Simulation summary

Calculations on the reaction Pb* + TMEDA(g) → Pb(TMEDA)* (TMEDA = tetramethylethylenediamine) at a top Pb atom (originally bonded to 7 F) on β-PbF2(111) slab (1.35 nm² supercell) with RPBE//r²SCAN+rVV10 (remark: not checked against measurements) yield a reaction energy ΔE for taking up the ligand of 0.20 eV.

Calculations on F out-diffusion at the Al-terminated γ-TiAl(110) surface (indices of the four-atom cell, the most weakly bound atom of an adsorbed layer of 4.4 F atoms/nm² (3 per cell), with the others left on the surface, from its most stable site up to 2.15 Å deep to that on the surface) with BEEF-vdW on rescaled rev-vdW-DF2 geometries (remark: not checked against measurements; the saddle leads to a state with another adatom moved; not the effective barrier, as the route passes a lower minimum that would trap the atom) yield an E_TS − E_IS without zero-point energy of 0.01 eV.

With DD-PBE0 on HSE06 geometries, we obtain for the Hf_In-O_i complex in c-In2O3 (charge 0, spin 1/2, on the In site with 6 O at a mean 2.19 Å, about C1 symmetry, nucleus: In with 6 O at 2.12 to 2.27 Å, 2.58 Å from the atom with the most spin) (remark: this charge is never the stable one) a Voronoi spin population of the atom of 0.003 electrons.

With RPBE//rev-vdW-DF2, we obtain for Si2H6* → 2 SiH3* over F-covered, Si-terminated NbSi2(10-12) at an F density of 16.3 nm⁻² (supercell area of 1.53 nm²) (remark: not checked against measurements; the surface itself rearranges; it may split as it lands; the layer rearranges into a higher form than its reference, and a lower one may exist; the layer has a lower arrangement that the search missed; may include a further rebuilding of the surface) a reaction energy with each species adsorbed separately of 2.18 eV.

Calculations on the etch step F2(g) → 2 F (together on a further Ge), with the surface's Ge-Ge parted (the first reaction of F2 near the Ge-Ge dimer bond of (*Ge)2(*GeH)GeF) on germanium (100) surface in the 2×1 reconstruction with one hydrogen atom at each end of every dimer (cell area 1.28 nm²) with rev-vdW-DF2//r²SCAN+rVV10 (remark: not checked against measurements; a state is metallic, and so sensitive to the k-mesh; a state may be no true minimum; a structure isn't fully relaxed) yield an E_ads of the reactant (negative if bound) of -0.16 eV.

Calculations on Pca2₁ ZrO2 with 6.25% Nd on cation sites, compensated by vacancies on 1.56% of O sites ((111) film, +2% biaxial strain, Zr30Nd2O63 SQS cell, single domain, axis 1 = long axis, axis 3 ∥ P (fluorite reference)) with r²SCAN+rVV10 (remark: not checked against measurements) yield an e33 piezoelectric coefficient of -1.83 C/m2, an e31 piezoelectric coefficient of -2.69 C/m2, an e32 piezoelectric coefficient of -2.50 C/m2, an e15 piezoelectric coefficient of -0.38 C/m2 and an e24 piezoelectric coefficient of 0.73 C/m2.

With RPBE on r²SCAN geometries, we obtain for Au interstitial in a-ZrB2 (geometry-optimized from the largest cavities, site average) (remark: not checked against measurements; a learned potential made the glass) a solution energy with respect to elemental bulk Au of 0.94 eV.

With BEEF-vdW on rescaled rev-vdW-DF2 geometries, we obtain for substitutional Rh at a top-layer Si site of the Si-terminated TaSi2(10-12) surface (relaxed Rh position: off-site) (remark: the same calculation in rev-vdW-DF2 missed its lab check on pure metals) an E_f(Rh_Si) with respect to solid Rh and Si of 0.97 eV and a segregation energy relative to the equivalent site 4.2 Å below the surface (negative if this site is favored) of -0.20 eV.

Calculations on an N atom (in C12H33HfN4; bonded to H, 2 C and Hf) of reacted Hf(NEtMe)4 (turned into C12H33HfN4 (with H from the slab, on O)) on OH/NH-terminated β-Si3N4(0001) with 6.0 OH nm⁻² and 6.0 NH nm⁻² (0.67 nm⁻² coverage) with r²SCAN on r²SCAN+rVV10 geometries (remark: the surface is metastable, as it has a lower form; other products may be lower) yield a ground-state q_Bader(N) of -1.20 e, a q_Bader(N) with the core hole (hole charge included) of -1.21 e and a Bader electrons gained by the adsorbate upon core-hole creation (overestimates the charge transfer) of 0.09.

Calculations on Ge on W's site in WSi2 (space group I4/mmm) with r2SCAN (remark: not checked against measurements; may not be converged with the cell's size) yield a dissolution energy of Ge with elemental bulk Ge and W as reference states of 6.03 eV.

With DD-PBE0 on HSE06 geometries, we obtain for W_i in zinc-blende GaAs (charge +2, spin 1, about C3v symmetry, nucleus: W with 4 Ga at 2.56 to 2.69 Å and 6 As at 2.78 to 2.85 Å, part of the defect and with the most spin) (remark: transition-metal guests' couplings missed their lab check; the orbital term is left out, and may be large; the isotropic part lacks core polarization) an axial hyperfine parameter b for ¹⁸³W (with A∥ = a + 2b) of -9.81 MHz.

With r²SCAN ΔSCF on HSE06 geometries, we obtain for an O atom (bonded to 2 Si at 1.61 to 1.62 Å with an angle of 136°; 3.6 Å from the defect's centre; 0.3 Å into the Si from the interface) at B on Si's site with added H (charge 0; 3.5 Å into the Si from the interface) in a stack of SiO2 on Si(001) (remark: atoms' shifts narrowly missed their lab check; one small model of the interface) an O 1s core-level shift relative to the same atom in the defect-free structure of 0.09 eV.

Calculations on the gas-phase protolysis InCp + HI → InI + CpH with PW6B95-D3(BJ)//ωB97X-D3(BJ) yield a Δ_rH(298 K) of -42.4 kJ/mol.

With HSE06, we obtain for the C_O-K_i complex in α-quartz SiO2 (charge +1, spin 1, about C1 symmetry, nucleus: K with 6 O at 2.43 to 2.85 Å and 1 C at 2.75 Å, part of the defect, 2.75 Å from the atom with the most spin) an e²qQ/h of ³⁹K of -5.47 MHz, an EFG asymmetry parameter η of 0.25, a Voronoi spin population of the atom of 0.035 electrons, a N_s↑ − N_s↓ in the atom's PAW sphere of 0.002 electrons, a site-projected net spin of p character (PAW sphere) of 0.007 electrons and a d contribution to the site's PAW-sphere spin magnetisation of 0.005 electrons.

With PBEsol, we obtain for the band of the bend of OH bonded to Si (mixed with the rock of NH2 bonded to Si; antisymmetric Si-N stretch of NH bonded to two Si; the 3rd highest in wavenumber of 3 such; one mode per cell) on a-Si2N2O with NH2, OH and NH surface densities of 1.7, 3.4 and 3.4 nm⁻² (1.2 nm² surface cell) (remark: not checked against measurements; one small patch, and a learned potential made the glass; rough, from few k-points) an in-plane IR intensity per cell (x + y) of 160 km/mol.

With PBEsol, we obtain for GB diffusion of Mg in bcc Mo (along the Σ5(310)[001] STGB) (remark: the same calculation in r2SCAN missed its lab check) an activation energy for migration of the Mg–vacancy pair on Mo sites along [001] of 2.26 eV and an activation energy for migration of the Mg–vacancy pair on Mo sites along [1-30] of 2.40 eV.

With r²SCAN+rVV10, we obtain for Co at the coincidence interface of Cu(111) with two sheets of 2H-MoS2 (substituting on the most compressed Cu site, one solute atom per 1.04 nm², matched at 19:12 surface cells, rotated by 6.6°, MoS2 strained by -0.2% and -0.2%) (remark: not checked against measurements; an idealized interface, with no sites tried inside the MoS2) a solute binding energy relative to a substitutional site in bulk Cu, negative if bound of 0.02 eV.

Calculations on Mo_i in tetragonal InAlP2 (space group #115) with r²SCAN with HSE06 band edges (remark: a lower state may be missing) yield a lowest value of q among the stable charge states of 0.00 e.

With rev-vdW-DF2//r²SCAN+rVV10, we obtain for the reaction OH* + MeOH → OMe* + H2O (surface group's replacement) on bixbyite-phase Y2O3(111) with a hydroxyl coverage of 3.1 bridging OH per nm² (cell area 1.94 nm²) (remark: not checked against measurements) an E_ads before reaction (negative = bound) of -1.06 eV.

Calculations on an O atom (of a hydroxyl; neighbours Ga at 1.93 Å (which has 4 O), Ga at 1.98 Å (4 O); H at 0.975 Å; 0.98 Å from the defect) at interstitial H (charge +1; as a hydroxyl; nearest metals Ga at 2.4 Å, Ga at 2.5 Å, Zn at 2.8 Å, In at 3.4 Å and Zn at 3.5 Å) in amorphous In-Ga-Zn oxide (In:Ga:Zn = 1:3:6) (1 eV broadening, energy scale calibrated to ZnO's measured peak) with r²SCAN with half a core hole (remark: such values missed their lab check; a learned potential made the glass) yield a X-ray absorption onset E_onset at the O K edge (0.25 Mb criterion) of 534.56 eV, an O K-edge XAS centroid (528–548 eV) of 540.18 eV, an O K-edge XANES peak energy (peak 1 of 3) of 537.5 eV, an absorption peak position E_peak at the O K edge (peak 2 of 3) of 543.8 eV and an O K-edge XANES peak position (peak 3 of 3) of 546.9 eV.

With rev-vdW-DF2, we obtain for solid Al(hmds)2(C7H13N)H (C7H13N has SMILES C1CN2CCC1CC2) (molecular crystal, SG P-1, 2 f.u./primitive cell, hypothetical packing modeled on the Ga analog) a volumetric mass density of 1.085 g/cm3 and a lowest optic mode frequency at the Brillouin-zone centre of 23 cm⁻¹.

Calculations on the N_O-Sc_Hf complex in HfZrO4 (space group #7) (polar orthorhombic phase, Hf and Zr in alternate (001) planes, charge +1, spin 1/2, on the O site with 2 Hf and 1 Zr at a mean 2.11 Å, about C1 symmetry, nucleus: Zr with 6 O at 2.04 to 2.24 Å and 1 N at 2.21 Å, 2.21 Å from the atom with the most spin) with DD-PBE0 on HSE06 geometries yield a quadrupole interaction constant eQV_zz/h for zirconium-91 of 25.6 MHz and a Voronoi spin population of the atom of -0.009 electrons.

Calculations on the etch step *AlBr + HBr(g) → *AlBr-Br + H (on 1 N), where Br is shared with Al (HBr splitting its H-Br bond; once the site has reacted with 1 HBr) on unpassivated AlN(10-10) surface (cell area 0.93 nm²) with r²SCAN+rVV10 (remark: not checked against measurements; a barrierless path may exist; the molecule first splits at other atoms) yield an E_TS − E_intermediate of 0.23 eV and a relative TS energy (separated reactants = 0) of -0.75 eV.

Calculations on a single Nb adatom on bare RuAl(110) with RPBE (remark: the same calculation in r2SCAN+rVV10 missed its lab check on barriers) yield a lowest hopping diffusion barrier of 1.332 eV.

With PBE0-D3(BJ)/SMD//B3LYP-D4, we obtain for Ti(NH2)3-NHTi(NH2)3, a cluster model of N-rich titanium nitride, undergoing aqueous Ti-N bond cleavage by HCl (reactants plus 3 explicit H2O, preformed etchant complex conc. 1 M, direct non-adduct route) (remark: this method missed its lab check; includes the metal's uptake of water; the metal may hold too few waters; forms with a further bridge, which can be much lower, were left out) a ΔG_RC relative to isolated reactants (T = 25 °C) of -417.2 kJ/mol, a free energy barrier to Ti–N bond breaking measured from the isolated reactants at 25 °C of -349.6 kJ/mol and a product-complex free energy at 25 °C, referenced to the free reactants of -391.8 kJ/mol.

With LC-ωPBE-D3(BJ)/SMD//B3LYP-D4, we obtain for the aqueous cleavage of the Ge-O bond of Ge(OH)F2-OSiH3 (a cluster model of SiGe's oxide) by HF2⁻ (3 further explicit waters, etchant at 1 mol/L, associative path) (remark: this method missed its lab check) a Gibbs free energy barrier at 25 °C (largest rise from the reactants or any preceding minimum, including off-path minima) of 44.6 kJ/mol and a log10(k_Eyring/s⁻¹) per bond at 25 °C with 1 mol/L etchant of 5.0.

Calculations on S_Mo substitutional defect at the coincidence-site interface of tetragonal-phase MoSi2(110) and N-terminated WC-structured TaN(0001) (interfacial solute density of one atom per 0.71 nm², 4:9 surface cells in coincidence at 0.1°, TaN side strained by 2.8% and 2.5%) with r2SCAN (remark: not checked against measurements; an idealized interface, with no sites tried inside the TaN; the fracture surfaces are metastable; the host has moments that may be an artifact) yield a free-surface segregation energy from a substitutional site in bulk MoSi2 (negative if bound), solute on the MoSi2 fracture surface of -7.88 eV.

With HSE06, we obtain for Ag_Mg in MgAl2O4 spinel a shortest Ag–O separation, defect charge -1 of 2.12 Å and an off-center distance of the Ag dopant, charge state -1 of 0.00 Å.

Calculations on Ge migration by the vacancy mechanism in V2AlC (space group P63/mmc) (on Al's site, paired with a vacancy of Al) with r2SCAN (remark: this method missed its lab check; diffusion in real samples may be far faster) yield an activation energy of diffusion with equilibrium vacancies, referenced to bulk Al of 3.60 eV.

Calculations on gaseous NbI(CO)4 with ωB97X-D3(BJ) yield a dipole moment of 0.41 D.

With r²SCAN+rVV10 on rev-vdW-DF2 geometries, we obtain for an ordered monolayer of the sulfonic acid C18H38O3S (R-SO3H → RSO3* + H*, R = octadecyl, H* on a surface anion) on bare rutile GeO2(110) (4.2 molecules per square nanometre, with 3 in the computational cell) (remark: this kind of calculation missed its lab check; sensitive to the slab's thickness; such changes were mostly too negative; not every molecule is bonded to the surface; protons moved, so the layer isn't quite the equation's product) a coating-induced vacuum level shift without band bending of -2.26 eV.

Calculations on a rearranged form of fluorinated hexagonal La2O3(0001), with F, after adsorbing 0.8 HF per nm² (1.20 nm² supercell) with RPBE//r²SCAN+rVV10 (remark: a rebuilt layer, which a real surface needn't reach) yield a surface-modification-induced change in vacuum level relative to the electrostatic potential at the slab center of -0.24 eV.